Simulation summary

Crystal & Symmetry & Functional & Result \\
\hline
Bi3AsTe6 & R3m, No. 160 & r²SCAN+rVV10 & in-plane (ab) electron effective mass 0.25 mₑ; electron effective mass along c 1.3 mₑ \\
K2Mn(SeO4)2·2H2O & P-1, No. 2 & r²SCAN+U & conduction-band effective mass at 4° from the a axis 0.52 mₑ; electron effective mass along a direction 17° from [011] 0.56 mₑ; electron effective mass along a direction 5° from [01−1] 0.69 mₑ \\
GaSi3C3N & Pm, No. 6 & r²SCAN & electron effective mass along a direction 7° from the reciprocal axis c* 0.40 mₑ; conduction-band effective mass along b 0.41 mₑ; conduction-band effective mass at 7° from the a axis 0.52 mₑ \\
Ca2Bi10O17 & Cm, No. 8 & r²SCAN+rVV10 & conduction-band effective mass at 2° from the a axis 0.43 mₑ; electron effective mass along a direction 2° from the reciprocal axis c* 1.4 mₑ; conduction-band effective mass along b 1.5 mₑ \\
Cs2Np3O8(SeO3)2 & P-1 & r²SCAN & electron effective mass along a direction 7° from [011] 5.8 mₑ; conduction-band effective mass 8° off the bc-plane normal 11 mₑ \\
Rb2TiSeS2 & Cmcm, No. 63 & r²SCAN+rVV10 & electron effective mass along c 0.37 mₑ; effective electron mass in the a direction 15 mₑ; conduction-band effective mass along b 20 mₑ \\
Pm(SO4)F & Pnma, No. 62 & r²SCAN & electron effective mass along c 1.1 mₑ; effective electron mass in the a direction 1.4 mₑ; conduction-band effective mass along b 2.1 mₑ \\
LiBaNpN3 & Cmcm, No. 63 & r²SCAN & electron effective mass along c 1.8 mₑ; effective electron mass in the a direction 3.1 mₑ \\
Tl3LaNp2Te6 & C2/m, No. 12 & r²SCAN+rVV10 & effective electron mass in the a direction 0.40 mₑ; conduction-band effective mass along b 0.42 mₑ; m_e* (⊥ ab) 33 mₑ \\
Sn2(SO4)F2·H2O & P21/c, No. 14 & r²SCAN+rVV10 & conduction-band effective mass 19° off the bc-plane normal 1.1 mₑ; conduction-band effective mass along b 1.2 mₑ; m_e* (19° from [001]) 1.8 mₑ \\
Na2Te2O5 & C2/c & r²SCAN & m_e* (⊥ ab) 0.95 mₑ; effective electron mass in the a direction 1.9 mₑ; conduction-band effective mass along b 4.3 mₑ \\
RbHg2InF8 & P-1, No. 2 & r²SCAN & electron effective mass along a direction 14° from [11−1] 0.51 mₑ; electron effective mass along a direction 16° from [1−10] 0.65 mₑ; electron effective mass along a direction 21° from [111] 0.74 mₑ \\